DFT results

We ran band alignment (HSE06, as a correction to r2SCAN) on the (11-20) surface of Zn2GeO4 (R-3) (remark: about 0.8 eV more on a face of like energy) and found that its conduction-band discontinuity ΔEC with respect to GaN (HSE06 hybrid functional) is -1.85 eV and its HSE06 barrier min(Φe, Φh) for injection from GaN at the most stable surface is -1.85 eV.